Simulation summary

HSE06-D3(BJ)//r2SCAN+rVV10 predicts that the reaction TiCl4 → TiCl3* + Cl* (dissociative adsorption) on bare InP(110) surface (1.47 nm² surface cell) (remark: r2SCAN+rVV10 missed its lab check on barriers) has a ΔE‡ (from the adsorbed state) of 0.15 eV, an ETS relative to separated reactants of -1.36 eV, a reverse reaction barrier of 0.24 eV and an overall energy barrier (largest rise from any state to a later one) of 0.15 eV. HSE06-D3(BJ)//r2SCAN+rVV10 gives the etch step (*N)2(*NH)Ge(NH2) + HF(g) + H2O(g) → (*N)2(*NH)GeF + H2O(g) + NH3(g) (HF replacing NH2, with H2O as the proton's relay; Ge in place of the reacting Si atom) on NH2/NH-terminated β-Si3N4(0001) (6.0 NH2/nm², 6.0 NH/nm²) (1.50 nm² surface cell) (remark: r2SCAN+rVV10 missed its lab check on barriers) a barrier height ΔE‡ above the adsorbed pre-reaction complex of 0.99 eV. RPBE//r2SCAN+rVV10 predicts that the etch step (*O)2SiF2 + HF(g) + NH3(g) → (*O)SiF3 + *OH + NH3(g) (HF breaking the Si-O back bond, with NH3 as the proton's relay) on amorphous SiO2 surface with 4.1 OH nm⁻² (bonded neighbors of one Si in the initial state: F (1.58 Å), F (1.58 Å), O (1.59 Å), O (1.61 Å), lateral cell area 1.45 nm²) (remark: r2SCAN+rVV10 missed its lab check on barriers; a barrierless path may exist; a higher saddle may lie on the way; one patch of a glass that a learned potential made; one site of one small amorphous model; the reference surface relaxed to a lower form; the saddle covers only a later part of the step; the surface is metastable, as it has a lower form) has a barrier height measured from the adsorbed state of 0.58 eV and a transition state energy with respect to the separated reactants of -0.40 eV. RPBE//r2SCAN+rVV10 gives the etch step *RuO2 + *F → RuO2F(g) (the Ru is an adatom, and takes F from the terrace) on Ru(0001) + 4.0 F nm⁻² (terrace) (1.01 nm² surface cell) (remark: not checked against measurements; a lower path may exist; a structure isn't fully relaxed; the products lie above the transition state; the saddle covers only part of the step) an activation energy of 0.42 eV. r2SCAN+rVV10 predicts that the reaction PHC(CH3)3* → PH2* + CH2C(CH3)2(g) (β-hydride elimination; the group's β H atom goes to the P atom that bore the alkyl) at the two atoms of one dimer (Ge-PHC(CH3)3 and Ge-H) on H-terminated Ge(001)-(2×1) except at the reaction site (2.56 nm² surface cell) (remark: not checked against measurements; a lower path may exist; its electronic state is in doubt) has an activation energy of 2.57 eV and a reverse activation energy from the adsorbed products of 1.52 eV. r2SCAN+rVV10 gives the reaction O-H* + GaMe3 → O-GaMe2* + CH4 (first ligand exchange) on hydroxylated anatase TiO2(001) surface with a terminal OH density of 4.7 nm⁻² (1.28 nm² surface cell) (remark: this method missed its lab check on barriers) a ΔE‡ (from the adsorbed state) of 0.49 eV, an ETS relative to separated reactants of -0.45 eV and a reverse activation energy from the adsorbed products of 1.35 eV. RPBE//r2SCAN+rVV10 predicts that the reaction O-H* + Ga(tBu)3 → O-Ga(tBu)2* + isobutane (first ligand exchange) on hydroxyl-terminated β-Ga2O3(010), 5.8 terminal OH and 5.8 bridging OH per nm² (1.37 nm² surface cell) (remark: r2SCAN+rVV10 missed its lab check on barriers; a lower path may exist) has a ΔE‡ (from the adsorbed state) of 1.08 eV, an ETS relative to separated reactants of 2.01 eV, a reverse activation energy from the adsorbed products of 2.60 eV and an overall barrier height, largest energy difference between any state and a later, higher one, counting desorption of 2.01 eV. rev-vdW-DF2 on r2SCAN+rVV10 geometries gives the reaction Si-O + NH3 → Si-NH2 + H-O of one molecule with one Si-O bond in amorphous phase of La2Si2O7 (one site chosen for a low-lying TS, bond length 1.62 Å, attacked Si neighbors: 4 O, leaving O neighbors: 1 Si + 2 La, angles to the bond: 85°, 125°) (remark: barely checked against measurements; a learned potential made the glass; other bonds change too; probably about 0.2 eV too low, to judge by coupled cluster on molecules; the search is unsure in glasses with a metal; the highest of 3 saddles; includes the molecule's move from another atom, where it may react more easily; a higher saddle may lie on the way) an ETS − E(lowest state of the molecule beside the bond) of 1.52 eV. rev-vdW-DF2//r2SCAN+rVV10 gives the reaction W(CO)5* → W(CO)4* + CO* (further dissociation; following W(CO)6 → W(CO)5* + CO*; the grafted W is bonded to four W of the surface) on adsorbate-free W(110) (1.13 nm² surface cell) (remark: not checked against measurements) an activation barrier from the start of the path of 0.26 eV and a reverse reaction barrier of 0.02 eV. r2SCAN+rVV10 gives the etch step *OH + *OH → *O + H2O(g) (H2O forming from OH and a neighbouring OH; once the site has reacted with 2 HF) on uncovered monoclinic ZrO2 (-111) (1.33 nm² surface cell) (remark: not checked against measurements; the initial surface may have a lower form) an activation energy of 1.56 eV and a reverse activation energy from the adsorbed products of 0.54 eV. rev-vdW-DF2//r2SCAN+rVV10 predicts that the etch step F(g) → F (on the site's own Si), with the surface's Si-Si parted (the first reaction of F• near the Si-Ge dimer bond of (*GeF)(*Si)2SiF) on Si0.5Ge0.5(100) 2×1 with a single F bonded to each dimer atom (Si site with starting neighbours F 1.59 Å, Si 2.35 Å, Si 2.36 Å, Ge 2.47 Å, cell area 1.22 nm²) (remark: r2SCAN+rVV10 missed its lab check on barriers; a barrierless path may exist; a lower path may exist; another bond may react more easily; its electronic state is in doubt; one random arrangement of the alloy; semilocal DFT tends to lower or remove radicals' barriers; the etchant has already bound at the start; the saddle may be that of another motion) has an activation energy barrier, intermediate as reference of 0.63 eV and a transition state energy with respect to the separated reactants of -3.26 eV. RPBE//r2SCAN+rVV10 gives the etch step *In + *AsH2 + HF(g) → *In-F + AsH3(g) (HF turning AsH2 into AsH3; once the site has reacted with 2 HF) on bare (110) surface of InAs (1.57 nm² surface cell) (remark: not checked against measurements; a higher saddle may lie on the way; the saddle covers only a later part of the step) a barrier height ΔE‡ above the adsorbed pre-reaction complex of 0.35 eV, a TS energy relative to isolated reactants of -0.05 eV and an overall activation barrier including desorption (largest uphill energy difference from any state to a later one) of 0.62 eV.